[hybrid DFT (HSE06)] an O vacancy in a stack of monoclinic HfO2(010) between TiN(001) electrodes with 3.7 more O per nm², 4.7 Å from the electrode's outer plane at interface 1, in the monoclinic HfO2, at a site bonded to 3 Hf, 9.4×10¹³ per cm² (remark: one site in one model; the charge is unsure): charge state at the electrode Fermi level = 2 e
[LAK] O vacancy in amorphous Al2O3 stack with Mo(110) electrodes, 7.3 Å from the electrode's outer plane at interface 2, in the amorphous Al2O3, at a site bonded to 3 Al, 8.9×10¹³ per cm² (remark: one site in one model): charge state at the electrode Fermi level = 0.00 e
[hybrid DFT (HSE06)] interstitial H in an W(110)-electroded amorphous HfO2 stack with an areal O excess of 6.2 nm⁻², 7.9 Å from the electrode's outer plane at interface 1, in the amorphous HfO2, 8.8×10¹³ per cm² (remark: one site in one model): charge state at the electrode Fermi level = -1 e, Bader electron transfer from the defect to the electrode = -0.39, nearest-neighbour distance of the H atom (H–Hf) = 1.96 Å, Bader charge of the H atom = -0.54 e